DFT results

* amorphous MoO3 with 4.1 OH per nm² (a model of molybdenum's native oxide) versus amorphous Si3N4 with 4.3 NH2 and 4.3 NH per nm², initial uptake of MoF6 with no inhibitor, precursor at 10 Pa: transition-state theory on HSE06-D3(BJ)//r2SCAN+rVV10 (no better than guessing on published processes) (remark: r2SCAN+rVV10 missed its lab check on sticking probabilities; first steps on ideal surfaces, not a film's selectivity; one patch of a glass that a learned potential made; the limits are for a further step that takes 1 s or no time; the slab has a lower form; this approach missed its lab check on selectivity; uptake on oxidised Mo is rough) lower limit of log10 of the uptake rate on oxidized Mo over that on Si₃N₄ at 250 °C -11.2, lower limit of log10 of the uptake rate on oxidized Mo over that on Si₃N₄ at 400 °C -8.4, lower limit of log10 of the uptake rate on oxidized Mo over that on Si₃N₄ at 550 °C -6.6, upper estimate of the log10 relative uptake rate, surface-oxidized Mo versus Si₃N₄, at 250 °C -6.5, upper estimate of the log10 relative uptake rate, surface-oxidized Mo versus Si₃N₄, at 400 °C -4.6, upper estimate of the log10 relative uptake rate, surface-oxidized Mo versus Si₃N₄, at 550 °C -3.3